Computed values

Rh8La3Sr (space group R3m, #160), neutral La vacancy (V_La) (next to 1 La, 12 Rh and 3 Sr), 36-atom cell by r2SCAN meta-GGA → average outward movement of the atoms coordinating the defect site -0.043 angstrom, displacement d_max of the most displaced host atom 0.595 angstrom
Co4NbZr (space group F-43m, #216), W incorporated on the Zr sublattice (W_Zr), 1 in 4 by DFT-LDA → average DOS within approximately ±0.4 eV of the Fermi level 1.526 states/eV per atom, spin polarisation near the Fermi level -11.03 %, net spin magnetization integrated over the cell 5.809 μB, largest atomic spin magnetic moment 0.549 μB
NiRb2F4 (space group I4/mmm, #139), neutral Ni vacancy (V_Ni), 28-atom cell by DFT (PBEsol) → average outward movement of the atoms coordinating the defect site 0.312 angstrom, displacement d_max of the most displaced host atom 0.450 angstrom
Rh5W(010) slab (space group Amm2, #38), 6.8 Å film by r2SCAN meta-GGA → average DOS within approximately ±0.2 eV of the Fermi level 1.277 states/eV per atom
BiHf4AsP2 (space group P-6m2, #187), Ti incorporated on the Hf sublattice (Ti_Hf) (3-fold site), 1 in 16 by r2SCAN meta-GGA → energy of substitution 0.12 eV
AlB2-type yttrium disilicide, Bi incorporated on the Si sublattice (Bi_Si), 1 in 16 by DFT (PBEsol) → average DOS within approximately ±0.4 eV of the Fermi level 0.498 states/eV per atom
In2ZnIr (space group P63/mmc, #194) by DFT-LDA → average DOS within approximately ±0.4 eV of the Fermi level 0.244 states/eV per atom
YAu4 (space group C2/m), (100) surface, 10.0 Å film by DFT-LDA → vacuum work function 4.79 eV
Mn2TiS4 (space group C2/m) by optB86b-vdW → average DOS within approximately ±0.2 eV of the Fermi level 0.654 states/eV per atom, spin polarisation near the Fermi level -8.30 %, largest atomic spin magnetic moment 2.368 μB
GaIn7Se5S3 (space group Pm, #6), freestanding sheet, 1 layer by r2SCAN+rVV10 (remark: doubtful) → ionization potential (IP) 6.26 eV
PdIrGe2(100) slab (space group Pmn21, #31), 5.4 Å film by OFR2 (remark: doubtful: it includes the strain energy of another functional's geometry) → surface energy σ 1.59 J/m^2
Au3Pd (space group P63/mmc, #194), Co incorporated on the Pd sublattice (Co_Pd), 1 in 6 by r2SCAN meta-GGA (remark: doubtful) → average DOS within approximately ±0.4 eV of the Fermi level 0.339 states/eV per atom, spin polarisation near the Fermi level -8.32 %
In4TeS3 (space group Pm) by r2SCAN meta-GGA → enthalpy of formation -0.60 eV/atom
Pd4MgSb (space group C2/m, #12), neutral Sb-on-Pd antisite defect (Sb_Pd) (next to 2 Mg, 7 Pd and 3 Sb), 36-atom cell, from the pure elements by BEEF-vdW (remark: doubtful: it includes the strain energy of another functional's geometry) → defect formation enthalpy ΔH_f 1.29 eV
GaNi4La2Si3 (space group P-4m2, #115), neutral Ga-on-Si antisite defect (Ga_Si) (4-fold site), 30-atom cell by r2SCAN meta-GGA → average DOS within approximately ±0.4 eV of the Fermi level 0.695 states/eV per atom
Ag2AuMg3 (space group P4/mmm, #123) by DFT (PBEsol) → enthalpy of formation -0.37 eV/atom
Ir3HfSc2 (space group P4/mmm, #123) by DFT (PBEsol) → atomic volume 16.6 Å^3/atom
Au6Si (space group R-3, #148) by HSE06 hybrid DFT → average DOS within approximately ±0.4 eV of the Fermi level 0.236 states/eV per atom
SrMg2Cu2Sn2 (space group R-3m), Ag substituting for Mg, 1 in 8 by SG4 → average DOS within approximately ±0.4 eV of the Fermi level 0.244 states/eV per atom
HgCdS2(110) slab (space group I-42d, #122), 8.3 Å film by DFT (PBEsol) → surface energy σ 0.32 J/m^2
tricopper germanide(111) slab (space group Pm-3m, #221), 14.8 Å film by HISS (remark: doubtful: it includes the strain energy of another functional's geometry) → surface energy σ 0.97 J/m^2
Sc3RuPt2 (space group P-3m1) by PET-OMAD-S (machine-learned potential) → atomic volume 16.7 Å^3/atom
CsRbAuP (space group Ama2), (010) surface, 15.2 Å film by r2SCAN+D4 → surface energy σ 0.53 J/m^2
Pb3O4 (space group P42/mbc), Na substituting for Pb (6-fold site), 1 in 12 by HSE06 hybrid DFT (remark: doubtful: it includes the strain energy of another functional's geometry) → energy of substitution 3.39 eV